DFT results

HSE12 gives CaLaAgCu (F-43m) a density of states within about 0.2 eV of the Fermi level of 0.547 states/eV per atom and a mean Fermi velocity of 5.983 10⁵ m/s. DFT-LDA gives Al3BN4 (P-43m) (+0.5% (110) biaxial strain) a volume of 9 Å³ per atom. optPBE-vdW predicts that CsCl-type RhAl (-1% (111) biaxial strain) has a calculated band gap of 0.0 eV. HISS predicts that Pt2InF8 (C2/m) has a density of states within about 0.4 eV of the Fermi level of 0.167 states/eV per atom. DFT-LDA gives B2 MnPd (+1% (110) biaxial strain) (remark: not the ground state) a net magnetic moment of 2.1 μB per atom. In experiments on Co2Si (Pnma), the density is 7.28 g/cm³ (273 K). DFT (PBEsol) predicts that Co2Si (P63/mmc) has a density of 7.833 g/cm³, a mean distance to the nearest neighbour of 2.285 Å, a lattice constant a of 3.847 Å, a lattice constant c of 4.830 Å and a mean distance from the Co site to its 8 nearest neighbours of 2.442 Å. HSE06 hybrid DFT predicts that Ba2SrAs2 (P-3m1) has a volume of 37 Å³ per atom. r2SCAN+D3(BJ)-ATM+SOC predicts that Nb3CuN (Pm-3m) has a volume of 15 Å³ per atom.